We ran rev-vdW-DF2 on a 4-layer stack of GaS in AbbA CaaC BccB CbbC stacking (sites lettered from the bottom, anions in capitals) (remark: not checked against measurements; this method probably binds layers somewhat too strongly) and found that its interlayer binding energy per interface is 15.85 meV/Å².
We ran DD-PBE0 on HSE06 geometries on a C-vacancy complex (V(Ge)–C(Ge)) in Ge (at the measured lattice, charge -3, spin 1/2, about Cs symmetry, nucleus: Ge with 3 Ge at 2.50 to 2.51 Å, 4.12 Å from the atom with the most spin, mean of 2 alike) and found that its Voronoi spin population of the atom is 0.012 electrons.
We ran HSE06 + one-dimensional multiphonon theory on a complex of H at an interstitial site and substitutional Ca on the Al site (H(i)–Ca(Al)) in AlN (net spin 1 μB at charge +1 and 0 μB at charge 0) (remark: the carrier changes its orbital on the way; from an extrapolated curve; such values missed their lab check badly, and real capture can be far faster) and found that its hole-capture cross section of the 0 charge state at 300 K, direct multiphonon process is 7.1e-15 cm², its hole-capture cross section of the 0 charge state at 150 K, direct multiphonon process is 1e-14 cm², its hole-capture cross section of the 0 charge state at 450 K, direct multiphonon process is 5.6e-15 cm², its hole capture coefficient Cp at 300 K by direct multiphonon capture, initial charge state 0 is 6.6e-08 cm³/s and its Ea of the hole-capture cross-section σp(T) around 300 K (initial charge state q = 0) is -0.02 eV.
We ran B3LYP-D4/C-PCM on the cleavage of the Sn–O bond by H2O2 (O–O bond retained) in water for the SnF3-OSn(OH)3 cluster model of SnO2 (3 further explicit waters, etchant at 1 mol/L, a path on which the metal first binds the new group) (remark: this method missed its lab check; the metal has fewer neighbors than in many solids, so may react far more easily than its film; the metal may hold too few waters; ωB97M-V's barriers on metals are below measured ones; forms with a further bridge, which can be much lower, were left out) and found that its G(top) − G(bottom) at 25 °C for the two points that set the ωB97M-V barrier is 54.5 kJ/mol.
We ran LAK on r²SCAN geometries on an In atom (bonded to 6 O at 2.15 to 2.37 Å) in amorphous In-Ga-Zn-O (In:Ga:Zn = 2:1:3) (defect-free, quenched sample 5) (remark: such values missed their lab check, which had only other elements; a learned potential made the glass) and found that its QCC C_Q for In-115 is 77 MHz.
When Ta at an interstitial site (Ta(i)) in 4H-SiC (4H polytype, charge +2, spin 1/2, about Cs symmetry, nucleus: C with 3 Si at 1.84 to 1.93 Å and 1 Ta at 2.03 Å, 2.03 Å from the atom with the most spin) is calculated with r²SCAN on HSE06 geometries, the Voronoi spin population of the atom is 0.083 electrons.
When Al on Si's site next to Sn on Si's site in α-quartz SiO2 [P3221] (charge 0, spin 1/2, about C1 symmetry, nucleus: Sn with 4 O at 1.89 to 1.98 Å, part of the defect, 1.98 Å from the atom with the most spin) is calculated with DD-PBE0 on HSE06 geometries (remark: HSE06, which gave the structure, may spread the hole too far; the isotropic part lacks core polarization), the Fermi contact term of the ¹¹⁹Sn hyperfine interaction is 321 MHz and the anisotropic ¹¹⁹Sn hyperfine coupling constant b (A∥ = a + 2b) is 12.3 MHz.
When a 180°-twisted (antiparallel) CdI2 bilayer whose stacking slides from AbC AcB to AbC BaC (sites lettered from the bottom, anions in capitals) is calculated with DFT (LDA) (remark: not checked against measurements; the LDA lacks long-range dispersion), the binding energy per area between adjacent layers is 8.03 meV/Å².
We ran DFT (r2SCAN) on F impurity at the Σ9 (114)[1-10] symmetric tilt grain boundary in face-centered cubic Cu (one solute atom per 1.08 nm²) (remark: not checked against measurements) and found that its surface segregation energy from a substitutional site in bulk Cu, solute left at its as-cleaved site (negative if bound) is -2.32 eV.
We ran optB86b-vdW on r²SCAN geometries on Fe migration by the vacancy mechanism in ZrC [Fm-3m] (on Zr's site, paired with a vacancy of Zr) and found that its magnetic moment of Fe in the lowest-energy state is 1.27 μB.
We ran RPBE on a Ga dangling bond (backed by three N) near the interface of Al2O3 on Al0.25Ga0.75N(0001) (0.9 Å into the Al0.25Ga0.75N from interface 1, the Ga face, (0001), of Al0.25Ga0.75N against Al2O3, total charge 0, reaction: among the atoms of Ga-F + H2O, a step that breaks Ga-F, O-Al, Al-F and O-H and forms O-H, Al-O and Al-F) (remark: one path at one site in one model; a more direct path may be much lower; not checked against measurements) and found that its transition-state energy ETS referenced to the isolated neutral passivated dangling bond and H2O(g) is 2.20 eV.
We ran rev-vdW-DF2 on Ru(dmpd)2 adsorbed on Ru(0001) precovered with 10.1 H per nm² (1.59 nm² cell, dmpd: 2,4-dimethylpentadienyl) (remark: the search may have missed a lower arrangement of the layer) and found that its ΔWF on adsorption is -1.22 eV.
We ran hybrid DFT (HSE06) on a complex of substitutional Si on the Al site and substitutional N on the O site (Si(Al)–N(O)) in theta-Al2O3 (charge +1, spin 1/2, on the Al site with 4 O at a mean 1.77 Å and the O site with 3 Al at a mean 1.79 Å, about C1 symmetry, nucleus: O with 3 Al at 1.76 to 1.88 Å, 2.73 Å from the atom with the most spin) and found that its ¹⁷O principal hyperfine coupling constant (smallest in magnitude) is 1.04 MHz, its ¹⁷O HFC principal value Aii (second largest in magnitude) is 1.08 MHz, its largest-magnitude principal value of the ¹⁷O hyperfine tensor is -7.47 MHz and its core-polarisation term of the isotropic ¹⁷O HFCC is 2.06 MHz.
We ran DFT (r2SCAN) on N on O's site next to a vacancy of Y in cubic Y2O3 [Ia-3] (charge +4, C1 symmetry) and found that its ⟨d(N–O)⟩ over 3 O neighbors of the defect N is 1.255 Å and its total spin moment m_spin is 0 μB.
We ran RPBE at r²SCAN's lattice on N on O's site next to a vacancy of O in alpha-SnO [P4/nmm] (charge -1, C1 but nearly C2 symmetry, local vibrational mode: the only one) (remark: its lab check passed, but had no case like this; may lie within the host's longitudinal optical band) and found that its harmonic frequency is 561 cm^-1.
We ran ωB97X-D3(BJ) on the product complex of the gas-phase protolysis Ru(Me-amd)2(CO)2 + CH3OH → Ru(Me-amd)(CH3O)(CO)2 + HMe-amd (singlet; HMe-amd: N,N'-dimethylacetamidine, Me-amd: N,N'-dimethylacetamidinate) and found that its r(Ru–N) of the scissile bond is 2.15 Å, its Ru–N Mayer BO (bond cleaved in the reaction) is 0.43, its r(H–O) of the scissile bond is 1.57 Å, its H–O Mayer BO (bond cleaved in the reaction) is 0.20, its d(Ru–O) for the bond formed by the reaction is 2.09 Å and its ruthenium-oxygen bond order from Mayer analysis for the bond that the reaction forms is 0.55.
When cleavage fracture on a (111) plane decorated with Ca_Ir substitutional defects in Ir [Fm-3m] (3.91 Ca per nm² or 1 per 4 primitive cells of the plane, neutral cell, cut between atomic planes 2.22 Å apart) is calculated with DFT (r2SCAN), the tensile stress across the cleavage plane when rigidly opened by 0.25 Å is 31.4 GPa, the tensile stress across the cleavage plane when rigidly opened by 0.45 Å is 37.0 GPa, the tensile stress across the cleavage plane when rigidly opened by 0.65 Å is 34.8 GPa, the tensile stress across the cleavage plane when rigidly opened by 0.9 Å is 28.2 GPa, the tensile stress across the cleavage plane when rigidly opened by 1.4 Å is 15.0 GPa and the tensile stress across the cleavage plane when rigidly opened by 2.2 Å is 4.61 GPa.
We ran ωB97M-V/C-PCM//B3LYP-D4 on Ge-Si bond breaking by H2O in the water-solvated Ge(SiH3)(OH)F-SiH3 cluster model of SiGe (3 further explicit waters, in pure water, associative path) (remark: this method missed its lab check; ωB97M-V's barriers for Ge and SiGe are far above those from measured etch rates) and found that its Gibbs free energy barrier at 25 °C (largest rise from the reactants or any preceding minimum) is 169.3 kJ/mol and its log10 of the Eyring rate constant per bond (s⁻¹) in pure water at 25 °C is -16.9.
When the reaction Mo(NH2)Cp2* + H* → Mo(NH2)(Cp)* + CpH* on Mo/N-terminated β-Mo2N(001) is calculated with optB88-vdW//rev-vdW-DF2 (remark: the same calculation in rev-vdW-DF2 missed its lab check; an adsorbate's ring lies on the surface, and has nearly left its metal; only an estimate, as no saddle converged), the activation barrier with respect to the separately adsorbed reactants is 1.75 eV.
When an O atom (bonded to 3 Ga; 3.26 Å from the defect) at interstitial H (charge -1; as H on metal; nearest metals Ga at 1.5 Å, Ga at 2.6 Å, Ga at 2.6 Å, Ga at 2.7 Å and Ga at 3.4 Å) in Ga2O3 (amorphous) is calculated with HSE06 on r²SCAN geometries (remark: such values missed their lab check; a learned potential made the glass; usually not the lowest form at this charge), the nuclear quadrupole coupling constant C_Q of ¹⁷O is 5.32 MHz.
When a complex of substitutional Lu on the Hf site and substitutional Lu on the Hf site (Lu(Hf)–Lu(Hf)) in baddeleyite-type HfO2 (net spin 1 μB at charge -1 and 0 μB at charge -2, in a metastable form at charge -1) is calculated with DFT (r2SCAN) (remark: one charge is never the lowest (negative U); the pair isn't bound at some charges; the host also self-traps holes; from an extrapolated curve; such barriers missed their lab check, and real ones can be far lower), the classical barrier to hole trapping by the defect in charge state -2, from configuration-coordinate curves is 0.00 eV and the Marcus-theory energy barrier to hole capture, initial charge -2 is 0.00 eV.
When interstitial H in amorphous In-Hf-Zn oxide (In:Hf:Zn = 3:1:2) (145-atom sample no. 1) is calculated with DFT (r2SCAN) (remark: a learned potential made the glass; not checked against measurements; the RPA puts such levels lower in energy), the E_CBM − ε(+1/-1) for the lowest-energy site at each q (hydride only at q = -1) is -0.63 eV and the trap depth below EC of the (+1/-1) level, with the energetically preferred site taken for each charge is -0.30 eV.
We ran HSE06 on r²SCAN geometries on an ordered alloy with Mn on 1 of 8 In sites in InP [F-43m] (neutral In7MnP8 cell of symmetry F-43m, in tension along [111], other stresses relaxed) (remark: not checked against measurements; a rough estimate, from a coarse k-mesh; earlier instabilities weren't tested) and found that its ideal tensile strength (ITS) estimate at the critical strain from r2SCAN is 13.3 GPa.
When an added Ir atom in a-SnO2 (charge -1, mean over cells) is calculated with DD-PBE0 on r²SCAN geometries (remark: not checked against measurements; a learned potential made the glass; charge or spin leaves the guest in some cells; an electronic state is unsure; a saddle is unconfirmed; a lower path may be missing), the diffusion barrier for 10 Å of travel starting at the global-minimum site is 3.91 eV.
When the reaction Ni(acac)2(g) + 2 SiH4(g) → NiSi2(s) + 2 CH2CCHCCH(g) + 3 H2(g) + 4 H2O(g) (acac: acetylacetonate) is calculated with CCSD(T) with measured sublimation enthalpies and rev-vdW-DF2's formation energy of the solid, the reaction enthalpy at 298 K is 5.17 eV.
When La on Zr's site next to Sc on Hf's site in HfZrO4 [Pc] (an ordered alloy, in its lowest form at each charge) is calculated with hybrid DFT (HSE06) (remark: the pair may not be bound; not checked against measurements), the lowest principal value of the defect elastic dipole, q = -2, Fermi energy at the valence-band maximum (expansion positive) is 13.1 eV, the middle principal elastic dipole moment at charge -2, Fermi level at VBM (sign convention: positive expands the crystal) is 20.3 eV and the maximum eigenvalue of the elastic dipole tensor Pij for q = -2 and EF = E_VBM (positive = expansive) is 27.0 eV.
We ran HSE06 on r²SCAN geometries on a Ga atom (bonded to 4 O; 3.10 Å from the defect) at interstitial H (charge +1; as a hydroxyl; nearest metals Ga at 2.3 Å, Ga at 2.4 Å, Zn at 2.5 Å, Zn at 2.6 Å and Ga at 3.1 Å) in amorphous In-Ga-Zn oxide (In:Ga:Zn = 1:4:1) (remark: such values missed their lab check; a learned potential made the glass) and found that its gallium-71 quadrupolar coupling C_Q is -19.3 MHz.
When the surface reaction Ni(tmeda)Cl2(a) + Al(CH3)2Cl(a) → Ni(tmeda)Cl(a) + Al(CH3)2Cl2(a) on a slab of Al-terminated NiAl(100) (tmeda: tetramethylethylenediamine) is calculated with rev-vdW-DF2 (remark: this method missed its lab check; the barrier may be far too high, as the path may not begin at the reactant's lowest pose), the activation barrier with respect to the separately adsorbed reactants is 1.42 eV.
When the reaction Al(CH3CH(CH2)CH3)(EtCp)* → Al(CH3CH(CH2)CH3)* + (EtCp)* on Al-terminated Ni2Al3(10-11) is calculated with RPBE//rev-vdW-DF2 (remark: an adsorbate's ring lies on the surface, and has nearly left its metal; no saddle, as the path falls straight to the products), the maximum energy along the proposed reaction path, relative to the adsorbed reactant is 0.03 eV.
We ran PBEsol on r²SCAN+rVV10 geometries on a ferroelectric Pca2_1 Hf0.5Zr0.5O2(001) film sandwiched between Mo(110) electrodes under short-circuit conditions (8 cation planes thick, ordered alloy, bcc Mo strained to fit the film, abrupt single-domain model, polarization counted from cubic fluorite, with 1/2 O removed and 1/2 F added for each outermost cation at its top interface, polarized toward the top interface) (remark: not checked against measurements) and found that its top-interface CBO shift from the stoichiometric-interface value is 0.12 eV.
We ran HSE06 on r²SCAN geometries on a Zn atom (bonded to 3 O and 1 H; to 4 O without the defect; 1.87 Å from the defect) at an O vacancy holding two H (charge 0; as two H on metals; the missing O was bonded to 1 Ga and 2 Zn; nearest metals Ga at 1.9 Å, Zn at 1.9 Å, Zn at 2.1 Å, Zn at 3.1 Å and Ga at 3.3 Å) in amorphous In-Ga-Zn-O (In:Ga:Zn = 1:1:2) (remark: such values missed their lab check; a learned potential made the glass) and found that its ⁶⁷Zn quadrupolar coupling constant C_Q is 29.7 MHz.
We ran hybrid DFT (HSE06) on F_i point defect near the interface of a-Al2O3 on a-InGaZn4O7 (0.9 Å into the amorphous Al2O3 from interface 1, bonded to 1 Al + 1 Ga + 1 Zn at charge -1) (remark: one site in one model; shallow levels aren't counted) and found that its q for E_VBM ≤ EF ≤ E_CBM in a-InGaZn4O7 is -1 e.